Calculated properties

With HISS, we obtain for a neutral Al antisite on the Co site (site 1 of 2) in Ru2Co3NiAl6 in Pmmm, No. 47 (periodic cell with 24 atoms) a density of states within about 0.4 eV of the Fermi energy of 0.200 states/eV per atom, an electron spin polarization in an energy window around EF of 5.87 %, a total spin magnetic moment of the cell of 5.103 μB and a maximum spin magnetic moment on a single atom of 1.555 μB.
With HSE06, we obtain for a neutral missing P atom in CaPt7Bi2P2 in I4/mmm, No. 139 (periodic cell with 24 atoms) a density of states within about 0.4 eV of the Fermi energy of 0.326 states/eV per atom.
With r2SCAN, we obtain for Ag substituting for Pd (site 1 of 4) in PtPd9Zn2 in P4/mmm (1 in 36) a density of states within about 0.4 eV of the Fermi energy of 1.002 states/eV per atom.
Calculations on CaLaPt4Sn2 in P-6m2, No. 187 with PBEsol yield a density of states within about 0.4 eV of the Fermi energy of 0.503 states/eV per atom.
Calculations on a neutral missing Ti atom (next to 9 Al and 3 Ti) in Ti4NbAl5 in Cm, No. 8 (periodic cell with 30 atoms) with HSE06 yield a density of states within about 0.4 eV of the Fermi energy of 0.560 states/eV per atom.
With LDA, we obtain for discandium carbide in P-3m1, No. 164 a density of states within about 0.4 eV of the Fermi energy of 0.838 states/eV per atom.
With r²SCAN+rVV10, we obtain for La5CoAu2 in Pbam, No. 55 a density of states within about 0.4 eV of the Fermi energy of 0.971 states/eV per atom.
With PBEsol, we obtain for PdPtSi4 in Fdd2 (remark: doubtful: the k-mesh, or the interpolation on it, may be too coarse) a density of states within about 0.4 eV of the Fermi energy of 0.333 states/eV per atom.
With TASK, we obtain for a neutral Al antisite on the As site (next to 1 Al, 1 As and 2 In) in ordered In0.5Al0.5As in Amm2, No. 38 (periodic cell with 48 atoms) a density of states within about 0.4 eV of the Fermi energy of 0.232 states/eV per atom.
Calculations on a W-on-Ca substitution in SrCaGaSi in Amm2, No. 38 (substituted fraction x = 1/7) with OFR2 yield a density of states within about 0.4 eV of the Fermi energy of 0.525 states/eV per atom.
With r2SCAN, we obtain for Ca2AuCu3Ge4 in P-4m2, No. 115 a density of states within about 0.4 eV of the Fermi energy of 0.359 states/eV per atom.
Calculations on Al substituting for Ga (5-fold site) in Ca2AgCu4Ga3 in C222 (1 in 9) with r2SCAN yield a density of states within about 0.4 eV of the Fermi energy of 0.414 states/eV per atom.